DFT results

Crystal & System & Theory & Remark & E_B(Sn 3d5/2) (adsorbate-free surface E_vac = 0, calibrated to one experimental line) [eV] \\
\hline
bare wurtzite ZnO(10-10) & Sn atom (in C6H18N3Sn; bonded to 3 N, and to 2 O of the surface) of the adsorbed product of the step Sn(NMe2)4 → Sn(NMe2)3* + NMe2*, coverage 0.75 per nm² & r2SCAN ΔSCF on r2SCAN+rVV10 geometries & its lab check passed, but had no case like this; its calibration, in a metal, may not carry over; the product may have lower forms & 492.11 \\
hydroxylated rutile SnO₂(110) with terminal OH groups at 4.7 per nm² and bridging OH groups at 4.7 per nm² & surface Sn atom (bonded to 5 O, and to N of the adsorbate; 1.9 Å below the adsorbate-free surface's top heavy atom) beside the adsorbed product of the step OH* + N2H4 → NHNH2* + H2O, areal coverage of 0.78 per square nanometer & PBEsol ΔSCF on r2SCAN+rVV10 geometries & its lab check passed, but had no case like this; its calibration, in a metal, may not carry over; the product may have lower forms & 491.74 \\
hydroxylated β-Ga₂O₃(010) surface with 5.8 terminal and 5.8 bridging OH groups per nm² & Sn atom (in C4H13N2OSn; bonded to 2 N and O, and to 3 O of the surface) of the adsorbed product of the step O-Sn(NMe2)3* + H2O → O-Sn(NMe2)2(OH)* + HNMe2 (earlier: Sn(NMe2)4 binds at O-H and loses NMe2 as HNMe2), areal coverage of 0.73 per square nanometer & PBEsol ΔSCF on r2SCAN+rVV10 geometries & its lab check passed, but had no case like this; its calibration, in a metal, may not carry over; the product may have lower forms & 491.40 \\